DFT results

* reaction Ir(EtCp)(CO)2* → Ir(EtCp)(CO)* + CO* on Ir(111) precovered with 7.4 O per nm², surface cell area 1.61 nm²: optB88-vdW//rev-vdW-DF2 (remark: the same calculation in rev-vdW-DF2 missed its lab check on clean surfaces' barriers; the saddle has no imaginary mode on a rigid slab) barrier height from the adsorbed reactant to the transition state 0.45 eV, transition-state energy referenced to the vapour-phase reactant -1.46 eV
* zircon-type HfSiO<sub>4</sub>, N<sub>O</sub>–P<sub>Si</sub> center, charge -2, atom: N with 1 P at 1.56 Å and 2 Hf at 2.11 to 2.14 Å, part of the defect: r2SCAN ΔSCF (remark: such values missed their lab check) N 1s binding energy minus that of nitrogen substituting for oxygen in charge state -1 0.27 eV, N 1s initial-state CLS vs. N_O (q = -1) 0.24 eV, final-state contribution to the N 1s core-level shift relative to N on the O site in charge state -1 0.03 eV